r²SCAN-D4//ωB97X-D3(BJ) gives the polar dissociation of an isolated AsCl2Br molecule to AsCl2⁺ and Br⁻ by electron impact (remark: not checked against measurements) a thermochemical threshold at 0 K of 7.97 eV.
ωB97M-V//ωB97X-D3(BJ) gives the gas-phase dissociative ionization e⁻ + GeH3(NHtBu) → GeH2(NHtBu)⁺ + H + 2 e⁻ (remark: not checked against measurements) a thermochemical threshold at 0 K of 9.75 eV.
PBE0-D3(BJ)//ωB97X-D3(BJ) predicts that the gas-phase dissociative ionization e⁻ + CoH2 → CoH + H⁺ + 2 e⁻ (remark: not checked against measurements) has a thermochemical threshold at 0 K of 16.00 eV.
ωB97M-V//ωB97X-D3(BJ) predicts that the gas-phase dissociative ionization e⁻ + Si(CF3)2 → Si(CF3)⁺ (rearranged) + CF3 + 2 e⁻ (remark: not checked against measurements) has a thermochemical threshold at 0 K of 9.46 eV.
r²SCAN-D4//ωB97X-D3(BJ) gives the gas-phase dissociative electron attachment e⁻ + AlMe2(NH3) → AlMe(NH3) + CH3⁻ (remark: not checked against measurements) a thermochemical threshold at 0 K of 2.53 eV.
r²SCAN-D4//ωB97X-D3(BJ) predicts that the polar dissociation of an isolated SiF3I molecule to SiF2I⁺ and F⁻ by electron impact (remark: not checked against measurements) has a thermochemical threshold at 0 K of 11.53 eV.
B2GP-PLYP-D3(BJ)//ωB97X-D3(BJ) predicts that the gas-phase dissociative electron attachment e⁻ + In(Me-amd) → In + Me-amd⁻ (Me-amd: N,N'-dimethylacetamidinato) (remark: not checked against measurements) has a thermochemical threshold at 0 K of 1.65 eV.
PBE0-D3(BJ)//ωB97X-D3(BJ) predicts that the gas-phase ion-pair process e⁻ + SbCl2(NCO) → SbCl2⁺ + NCO⁻ + e⁻ (remark: not checked against measurements) has a thermochemical threshold at 0 K of 8.23 eV.
r²SCAN-D4//ωB97X-D3(BJ) predicts that the gas-phase dissociative ionization e⁻ + NMe2Pr → (CH3)2NCHCH2CH3 + H⁺ + 2 e⁻ (parent molecule: N,N-dimethylpropylamine) has a thermochemical threshold at 0 K of 17.27 eV.
ωB97M-V//ωB97X-D3(BJ) predicts that dissociative ionization of gaseous XeF by electron impact to give Xe + F⁺ + 2 e⁻ (remark: not checked against measurements) has a thermochemical threshold at 0 K of 17.71 eV.
PBE0-D3(BJ)//ωB97X-D3(BJ) predicts that the gas-phase dissociative electron attachment e⁻ + Sn(OMe) → Sn + OCH3⁻ (remark: not checked against measurements; an atom's spin-orbit lowering may be too small) has a thermochemical threshold at 0 K of 1.62 eV.
PBE0-D3(BJ)//ωB97X-D3(BJ) predicts that the gas-phase dissociative electron attachment e⁻ + Ir(MeCp)(C4H6) → Ir(C4H6)⁻ + MeCp (ligand: butadiene) (remark: not checked against measurements) has a thermochemical threshold at 0 K of 4.36 eV.
r²SCAN-D4//ωB97X-D3(BJ) gives the reaction RhH(CO)3(g) + e⁻ → Rh(CO)3⁺(g) + H(g) + 2e⁻ (remark: not checked against measurements) a thermochemical threshold at 0 K of 10.68 eV.
PBE0-D3(BJ)//ωB97X-D3(BJ) predicts that the gas-phase ion-pair formation e⁻ + MoCl(CO)2 → MoCl(CO)⁻ + CO⁺ + e⁻ (remark: not checked against measurements; a ground state's spin is unsure) has a thermochemical threshold at 0 K of 13.97 eV.
CCSD(T)//ωB97X-D3(BJ) predicts that the reaction CH2ClBr(g) + e⁻ → CHClBr⁻(g) + H(g) (remark: not checked against measurements) has a thermochemical threshold at 0 K of 2.53 eV.
r²SCAN-D4//ωB97X-D3(BJ) predicts that the gas-phase ion-pair formation e⁻ + n-C4H10 → nBu⁺ (rearranged) + H⁻ + e⁻ (parent molecule: butane) (remark: not checked against measurements) has a thermochemical threshold at 0 K of 10.48 eV.